Calculated properties

* silicon (100)-(2×1) surface with one NH2 group and one hydrogen atom per dimer and the groups lined up on one side of the row, band of the Si-N stretch of NH2 bonded to Si (mixed with the motion of the slab's own bonds; 2 modes per cell) at the reacting site before the step N-H* + HfCl4 → N-HfCl3* + HCl, computational cell 1.2 nm² in area: PBEsol (remark: not checked against measurements; rough, from few k-points) absolute IR intensity A per cell (E ∥ surface, both directions summed) 69 km/mol